crystal, system, method, remark, result
3C-SiC (F-43m) with Pb on 1.56% of the C sites (7.6×10²⁰ cm⁻³), "periodic array of neutral dopants, at the undoped r2SCAN lattice, no spin-orbit coupling", r2SCAN, not checked against measurements, theoretical mean energy of the second-lowest impurity band in the gap (above the valence band edge) 1.15 eV; theoretical bottom of the second-lowest impurity band in the gap (above the valence band edge) 0.98 eV; theoretical top of the second-lowest impurity band in the gap (above the valence band edge) 1.33 eV; filling of the second-lowest impurity band in the gap 100 %; share on Pb of the second-lowest impurity band in the gap 31 %; share on Pb's neighbors of the second-lowest impurity band in the gap 20 %
4H-SiC (P63mc) with Ti on 1.56% of the C sites (7.6×10²⁰ cm⁻³), "periodic array of neutral dopants, site beside 4 Si (quasi-cubic), at the undoped r2SCAN lattice, site symmetry m, no spin-orbit coupling", LAK on r²SCAN geometries, not checked against measurements, theoretical mean energy of the second-lowest impurity band in the gap (above the valence band edge) 1.91 eV; theoretical bottom of the second-lowest impurity band in the gap (above the valence band edge) 1.80 eV; theoretical top of the second-lowest impurity band in the gap (above the valence band edge) 1.98 eV; filling of the second-lowest impurity band in the gap 100 %; share on Ti of the second-lowest impurity band in the gap 48 %; share on Ti's neighbors of the second-lowest impurity band in the gap 24 %